First-principles data

1. N2 on clean NiAl(110), molecularly adsorbed at 1.08 per nm²: rev-vdW-DF2 (remark: the same calculation in r2SCAN+rVV10 missed its lab check) Ead (negative values indicate attraction to the surface) -0.16 eV
2. amorphous Si3N4 surface with 4.3 NH2 nm⁻² and 4.3 NH nm⁻², inhibitor layer of isopropanol (bound by iPrOH → C3H7O* + H*, opening a bond of the surface), 0.9 molecules per nm² in a 1.16 nm² surface cell: r2SCAN+rVV10 (remark: one patch of a glass that a learned potential made; sensitive to the site; the slab has a lower form; this layer may not form) θ_vdW 0.23, largest gap diameter 8.8 Å, mean h_top of the molecules, measured from the surface 4.1 Å
3. S solute at the fcc Ir Σ3 (111)[1-10] STGB (coherent twin), substitutional (Ir replaced), solute loading 3.12 atoms per nm²: PBEsol + Landauer transport (remark: the same calculation in r2SCAN missed its lab check on pure metals' clean boundaries; may not be converged) increase in resistance-area product over the clean boundary 0.296 fΩ m², Sharvin-corrected specific resistance 0.392 fΩ m², electron reflection coefficient R (mean) 42.9 %, area-normalised Landauer conductance, G/A 1.092 ×10¹⁵ S/m²
4. Si(OEt)4 adsorbed on amorphous SiO2 with 4.1 Si-CH3 per nm², molecularly adsorbed at 0.69 per nm²: r2SCAN+rVV10 (remark: one small patch, and a learned potential made the glass) shortest nonbonded H···O distance between adsorbate H and surface O 2.54 Å